Bi$_4$O$_4$Se$_3$ (Amm2), (102) slab, terminated by O over Bi and, on the other side, terminated by Se over O | r2SCAN meta-GGA | mean specific surface energy: 0.49 J/m² | mean direction-averaged surface stress (tensile positive): 0.9 N/m
Zn2O(SO4) (C2/m), (001) surface, ending in O over S, from the bulk band edges | r2SCAN meta-GGA | VBM depth below vacuum: 8.57 eV
full-Heusler Fe$_2$SiTi, (111) slab, terminated by Ti over Fe, from the bulk band edges | r2SCAN meta-GGA | VBM depth below vacuum: 3.28 eV
ferroelectric Al$_2$BaO$_4$, $\mathrm{Ti_{Al}}$ center, Wyckoff position 6c at (0.15, 0.33, 0.7) | r2SCAN with HSE06 band edges | no. of unpaired electrons for defect charge +1: 0.00 | no. of unpaired electrons for defect charge 0: 1 | no. of unpaired electrons for defect charge -1: 0.00
chalcopyrite GeMgSb$_2$, $\mathrm{Sb_{Ge}}$ center | r2SCAN+rVV10 with HSE06 band edges | no. of unpaired electrons for defect charge +1: 0.00 | no. of unpaired electrons for defect charge 0: 1 | no. of unpaired electrons for defect charge -1: 0.00
ilmenite MgO$_3$Sn, $\mathrm{Li_{Mg}}$ center | HSE06 hybrid DFT | transition level ε(-1/+1) measured from the VBM: 1.06 eV | transition level ε(-1/+1) measured down from the CBM: 3.45 eV
CuLuS$_3$Sr (Cmcm), $\mathrm{Cu_{Lu}}$ center | HSE06 hybrid DFT (remark: further charges may be stable) | transition level ε(-2/-1) measured from the VBM: 0.67 eV | transition level ε(-2/-1) measured down from the CBM: 1.60 eV
BaS (Pm-3m), (211) surface, ending in BaS over BaS, from the bulk band edges | HSE06 hybrid DFT | electron affinity (EA): 2.18 eV [experiment: BaS (cubic, Fm-3m): electron affinity = 0.84 eV (800 K)]
monoclinic CoGe (C2/m), (510) slab, terminated by Ge over Ge and 4 Co | r2SCAN meta-GGA | direction-averaged surface stress (tensile positive): 1.9 N/m
Ti4AlBi2 (I4/mcm), (100) surface, ending in Ti over Bi | r2SCAN meta-GGA | direction-averaged surface stress (tensile positive): 0.6 N/m
GaInO$_4$Zn (P2/m), nearest-neighbor $\mathrm{H_{i}}$–$\mathrm{Mg_{Zn}}$ pair, ordered alloy phase | HSE06 hybrid DFT | binding energy of the complex ($\mathrm{Mg_{Zn}}$ (q = 0) + $\mathrm{H_{i}}$ (q = +1) ⇌ ($\mathrm{Mg_{Zn}}$-$\mathrm{H_{i}}$) (q = +1), positive means attraction): 0.01 eV
Ba2BiInSe5 (Cmc21), Bi vacancy | r2SCAN+rVV10 with HSE06 band edges (remark: further charges may be stable) | no. of unpaired electrons for defect charge +3: 0.00 | no. of unpaired electrons for defect charge +1: 0.00 | no. of unpaired electrons for defect charge -2: 1 | no. of unpaired electrons for defect charge -3: 0.00